First-principles data

HSE06 hybrid DFT run on PbCd3S4 (Cm, #8), (0 1 0) surface, 4.2 Å film finished: calculated band gap = 3.31 eV
HISS run on Cd2HgS2Se (Cmc21), (100) surface, 6.3 Å film finished: calculated band gap = 2.72 eV
rSCAN run on Cs2SrMgBi2 (P-4m2, #115) finished: calculated band gap = 0.90 eV
HSE06 hybrid DFT run on Pd8AuIn2 (Immm, #71), (0 0 1) surface, 6.0 Å film finished: calculated band gap = 0.00 eV
optB86b-vdW run on YPdNiIn (F-43m, #216) finished: calculated band gap = 0.00 eV
r2SCAN meta-GGA run on Rb2NaRhCl6 (P-3m1, #164), (10-10) surface, 12.0 Å film finished: calculated band gap = 2.15 eV
r2SCAN meta-GGA run on Cs2PoAt6 (Fm-3m, #225) finished: calculated band gap = 1.13 eV
HSE06 hybrid DFT run on IrCo2NiGa4 (R-3m, #166), (11-20) surface, 4.1 Å film finished: calculated band gap = 0.00 eV
HSE06+D3(BJ) run on ZrSnTe4 (P2/m, #10), two-dimensional (2D) nanosheet, 1 layer finished: calculated band gap = 0.00 eV
DFT (PBEsol) run on NiCu5 (C2/m), (100) surface, 11.3 Å film finished: calculated band gap = 0.00 eV
HSE12 run on hcp Sn (P63/mmc), (0001) surface, 10.7 Å film finished: calculated band gap = 0.00 eV; vs experiment: bulk Sn (α): band gap = 0.0 eV (300 K, direct)
HISS run on PdFe4Ni2 (P-1) finished: calculated band gap = 0.00 eV